When a single Ru adatom on one layer of pseudomorphic Ta on Mo(110) is calculated with transition-state theory on RPBE with r2SCAN+rVV10's prefactor (remark: not checked against measurements; the added element's arrangement is assumed), the rate per path of hopping in the easiest direction (25 °C) is 5.7 s⁻¹, the rate per path of hopping in the easiest direction (100 °C) is 1200 s⁻¹, the rate per path of hopping in the easiest direction (250 °C) is 520000 s⁻¹ and the rate per path of hopping in the easiest direction (400 °C) is 1.5e+07 s⁻¹.

We ran ωB97M-V//ωB97X-D3(BJ) on the gas-phase dissociative ionization e⁻ + La(OMe)2 → La(OMe) + OCH3⁺ (rearranged) + 2 e⁻ (remark: not checked against measurements) and found that its thermochemical threshold energy at 0 K is 11.71 eV.

When gaseous La(iPr-fmd) (name: (N,N'-diisopropylformamidinato)lanthanum) is calculated with r2SCAN-D4//ωB97X-D3(BJ) (remark: not checked against measurements), the anion vertical detachment energy is 0.50 eV.

We ran r2SCAN+rVV10 on the reaction Si-N + HF → Si-F + H-N of one molecule with one Si-N bond in amorphous SiBCN with 8% H (modelled as Si28B24N54C8H10) (at one 1.74 Å bond picked as typical, with the attacked Si bonded to 4 N, and the leaving N to 1 B and 2 Si at angles of 116° and 121° to the bond) (remark: the glass is a bond-switching model; this glass's gap and easiest reactions may be those of defects) and found that its theoretical gap of the cell at Γ (before the molecule comes) is 2.74 eV and its theoretical gap of the cell at Γ (with the molecule beside it, before it reacts) is 2.78 eV.

When the reaction SiIN(C(CH3)(NCH(CH3)2))(CH(CH3)2)* → iPr-amd* + SiI* on Si-terminated CoSi2(111) (iPr-amd: N,N'-diisopropylacetamidinate) is calculated with harmonic transition-state theory on RPBE//rev-vdW-DF2, the log10 of the forward rate constant in s⁻¹ (200 °C) is -2.0, the log10 of the forward rate constant in s⁻¹ (300 °C) is 0.5, the log10 of the forward rate constant in s⁻¹ (400 °C) is 2.3 and the log10 of the backward rate constant in s⁻¹ (300 °C, per site at unit coverages) is 1.3.

When the point defect Cu<sub>Hf</sub> in HfZrO<sub>4</sub> (space group Pc) (polar orthorhombic phase, Hf and Zr in alternate (001) planes, charge +1, spin 2, about C1 symmetry, nucleus: O with 1 Cu at 2.04 Å, 1 Zr at 2.38 Å and 1 Hf at 2.39 Å, 2.04 Å from the atom with the most spin, mean of 2 alike) is calculated with HSE (remark: this charge is never the stable one; a lower, rearranged state exists), the principal ¹⁷O hyperfine value (smallest in size) is 0.67 MHz, the principal ¹⁷O hyperfine value (middle in size) is 13.8 MHz, the principal ¹⁷O hyperfine value (largest in size) is -82.9 MHz and the core-polarization part of the isotropic ¹⁷O hyperfine coupling is 31.9 MHz.

When a Cl atom (bonded to Ti; one of 4 alike) of intact adsorbed TiCl4 on (111) face of TiN with a full O adlayer, one-third H-capped, occupying the positions of the missing next N layer (coverage 1.08 per nm²) is calculated with PBEsol ΔSCF on r2SCAN+rVV10 geometries (remark: not checked against measurements; an idealized termination), the core-level Cl 2p3/2 binding-energy shift (relative to Cl bonded to Ti in gaseous TiCl4, after adding the adsorbate-free surface's work function) is -4.50 eV.

When the reaction Si-O + H2O → Si-OH + H-O of one molecule with one Si-O bond in amorphous Si4O5N2 (at one 1.67 Å bond picked for a low product, with the attacked Si bonded to 3 O and 1 N, and the leaving O to 2 Si at an angle of 91° to the bond) is calculated with r2SCAN+rVV10 (remark: this method missed its lab check on reaction energies; a learned potential made the glass), the free energy of reaction (each gas at 1 bar, 25 °C) is -0.64 eV, the free energy of reaction (each gas at 1 bar, 400 °C) is -0.02 eV and the free energy of reaction (each gas at 1 bar, 900 °C) is 0.76 eV.

We ran transition-state theory on r2SCAN+rVV10 on tricarbonyl(trimethylenemethane)ruthenium adsorbed on a full inhibitor layer of aniline (bound by aniline → C6H6N* + H*; 1.4 per nm²), less one molecule per cell, on amorphous SiO<sub>2</sub> after drying, with exposed, strained Si and a free OH coverage of 1.4 per nm² (1.45 nm² cell) (remark: not checked against measurements; one patch of a glass that a learned potential made; the slab has a lower form; with estimated vibrations) and found that its Arrhenius activation energy of molecular desorption (250 °C) is 0.55 eV, its log10 of the prefactor of molecular desorption in s⁻¹ (250 °C) is 17.6, its log10 of the rate constant of molecular desorption in s⁻¹ (150 °C) is 10.9, its log10 of the rate constant of molecular desorption in s⁻¹ (250 °C) is 12.2 and its log10 of the rate constant of molecular desorption in s⁻¹ (350 °C) is 13.1.

When AlMe2Cl adsorbed on GaN(0001), with NH2 on three in four of the top Ga atoms and NH3 on the rest (coverage 0.95 per nm², intact) is calculated with r2SCAN+rVV10 (remark: not checked against measurements; the slab has an unscreened polarization field), the adsorption energy (against half a free [AlMe2Cl]2 molecule) is -0.68 eV.

When wurtzite ZnO with Mg on 33.3% of the cation sites ((0001) film at -3% biaxial strain, one quasi-random Zn32Mg16O48 cell, uniform polarization reversal through the layered hexagonal structure) is calculated with r2SCAN+rVV10, the spontaneous polarization (half the charge switched along c) is 96.0 μC/cm², the mean travel of the anions relative to the cations is 1.405 Å and the effective charge of an anion over its travel is -1.94 e.

We ran rev-vdW-DF2 on SiH4 adsorbed on bare Ru(0001) (coverage 0.99 per nm², reacted: split into SiH (on Ru) and 3 × H (on Ru), 3 Si-H bonds opened) (remark: the same calculation in r2SCAN+rVV10 missed its lab check) and found that its reactive adsorption energy from the gas (negative if exothermic) is -3.37 eV.

We ran ωB97M-V//ωB97X-D3(BJ) on gaseous PF5 (name: phosphorus pentafluoride) (remark: not checked against measurements) and found that its adiabatic ionization energy (the cation is in loosely held pieces) is 13.02 eV, its adiabatic electron affinity is 0.93 eV and its anion vertical detachment energy is 3.07 eV.

We ran LAK on r2SCAN geometries on an O atom (of a hydroxyl; neighbours Ga at 1.94 Å (which has 5 O), Zn at 2.05 Å (5 O); H at 0.967 Å; 0.97 Å from the defect) at interstitial H (charge -1; as a hydroxyl; nearest metals Zn at 2.4 Å, Ga at 2.4 Å, Ga at 2.8 Å, Ga at 3.4 Å and Ga at 3.6 Å) in amorphous InGaZnO4 (cooled at 270 K/ps) (remark: such values missed their lab check; a learned potential made the glass; metals trap two of the electrons, and in HSE06 such forms are almost never as stable as charge +1; includes a lasting rearrangement of the glass) and found that its quadrupole coupling C_Q of ¹⁷O is -6.57 MHz and its field-gradient asymmetry η is 0.72.

We ran r2SCAN + transition-state theory on H_O in a-GaZnO (Ga:Zn = 1:1) (mean over sites) (remark: a learned potential made the glass; not checked against measurements) and found that its log10 of the lowest-barrier hop's rate per second (charge +1, from H on metal to a hydroxyl, at 100 °C) is -3.9, its log10 of the lowest-barrier hop's rate per second (charge +1, from H on metal to a hydroxyl, at 250 °C) is 1.0 and its log10 of the lowest-barrier hop's rate per second (charge +1, from H on metal to a hydroxyl, at 400 °C) is 3.8.

When a Zn atom (bonded to 4 O; 3.35 Å from the defect) at an O vacancy (charge 0; the missing O was bonded to 1 In, 1 Ga and 1 Zn; nearest metals Ga at 1.5 Å, Zn at 1.6 Å, In at 2.2 Å, Zn at 3.3 Å and Zn at 3.4 Å) in amorphous indium gallium zinc oxide with an atomic ratio of In:Ga:Zn = 2:1:2 is calculated with r²SCAN (remark: such values missed their lab check; a learned potential made the glass), the quadrupole coupling C_Q of ⁶⁷Zn is -40.8 MHz and the field-gradient asymmetry η is 0.46.

When the gas-phase reaction CrO2(OtBu)2 → CrO2(OtBu) + OtBu is calculated with PBE0-D3(BJ) (remark: not checked against measurements), the bond dissociation enthalpy at 298 K is 289.0 kJ/mol and the reaction entropy at 298 K and 1 bar is 223 J/(mol K).

We ran HSE06 on r2SCAN geometries on an In atom (neighbours O at 2.06, 2.11, 2.19 and 2.19 Å; nearest metal Zn at 2.68 Å; 2.32 Å from the defect) with the most spin in its sphere at an O vacancy (charge +1; the missing O was bonded to 2 In and 2 Zn; nearest metals Zn at 2.0 Å, In at 2.3 Å, Zn at 2.5 Å, In at 2.9 Å and Zn at 3.3 Å) in a-InZnO (In:Zn = 1:5) (remark: a learned potential made the glass; it may ionize in a larger cell; this form is never the stable one in HSE06) and found that its net s spin on the atom (in its PAW sphere) is 0.078 electrons, its net p spin on the atom (in its PAW sphere) is 0.031 electrons and its net d spin on the atom (in its PAW sphere) is 0.013 electrons.

We ran rev-vdW-DF2//r2SCAN+rVV10 on the reaction O-H* + Hf(NMe2)4 → O-Hf(NMe2)3* + HNMe2 (Hf(NMe2)4 = tetrakis(dimethylamido)hafnium) at a full inhibitor layer of hexanethiol (bound by HexSH + OH* → C6H13S* + H2O; 4.2 per nm²), less one molecule per cell, on amorphous HfO<sub>2</sub> with 6.7×10¹⁴ OH/cm² (1.19 nm² cell) (remark: not checked against measurements; one patch of a glass that a learned potential made; the separated products may be too high) and found that its reaction energy (from the separated reactants to the separated products) is 0.22 eV.

We ran ωB97M-V//ωB97X-D3(BJ) on the gas-phase dissociation ZrCp(NH2)3 → Zr(NH2)3 + Cp (remark: not checked against measurements) and found that its bond dissociation energy at 0 K is 4.14 eV.

We ran transition-state theory on r2SCAN+rVV10 on the reaction N-H* + Hf(NMe2)4 → N-Hf(NMe2)3* + HNMe2 (Hf(NMe2)4 = tetrakis(dimethylamido)hafnium) on amorphous Si3N4 with 4.3 NH2 and 4.3 NH per nm² (1.16 nm² cell, gas at 10 Pa) (remark: this method missed its lab check on sticking probabilities; crowded by its periodic images; its edge-sharing tetrahedra may be unusually reactive; one patch of a glass that a learned potential made; the slab has a lower form) and found that its log10 of the reaction probability per collision (250 °C) is -2.3.

When the reaction C8H17S* → C8H16 + SH* at a full inhibitor layer of 1-octanethiol (bound by OctSH + OH* → C8H17S* + H2O; 4.5 per nm²) on amorphous Al2O3 with 7.2 OH per nm² (1.11 nm² cell) is calculated with transition-state theory on r2SCAN+rVV10 (remark: this method missed its lab check on layers' densities and losses; one patch of a glass that a learned potential made; the loss may only thin the layer; the slab has a lower form; with estimated vibrations), the log10 of the net rate per site in s⁻¹, ignoring competing reactions (150 °C) is -11.9, the log10 of the net rate per site in s⁻¹, ignoring competing reactions (250 °C) is -7.1, the log10 of the net rate per site in s⁻¹, ignoring competing reactions (350 °C) is -3.7 and the log10 of the net rate per site in s⁻¹, ignoring competing reactions (450 °C) is -1.3.

When the etch step (*Ge)(*Si)Si(OH)2 + H2O(g) → (*Si)Si(OH)3 + *GeH (H2O breaking the Si-Ge back bond; once the site has reacted with 1 H2O) on H-terminated Si<sub>0.5</sub>Ge<sub>0.5</sub>(100)-(2×1) with one H per dimer atom (at the Si that starts bonded to O at 1.64, O at 1.65, Si at 2.36 and Ge at 2.40 Å, whose 2.40 Å bond breaks, 1.22 nm² cell) is calculated with HSE06-D3(BJ)//r2SCAN+rVV10 with a ωB97M-V cluster correction (remark: not checked against measurements; one random arrangement of the alloy), the adsorption energy before reaction (negative if bound) is -0.46 eV and the reaction energy (from the separated reactants to the product) is -0.72 eV.

We ran ωB97X-D3(BJ) on the reactant complex of the gas-phase reaction Al(CH3CH(CH3)O)(CH3)2 + SiH3OH → Al(OSiH3)(CH3)2 + CH3CH(CH3)OH (singlet; second reactant: a molecular model of a lone silanol, in its smallest model; surface modeled: silica) and found that its Al-O distance (bond that the reaction breaks) is 1.76 Å, its Al-O Mayer bond order (bond that the reaction breaks) is 0.93, its H-O distance (bond that the reaction breaks) is 0.98 Å, its H-O Mayer bond order (bond that the reaction breaks) is 0.86, its Al-O distance (bond that the reaction forms) is 1.99 Å and its Al-O Mayer bond order (bond that the reaction forms) is 0.46.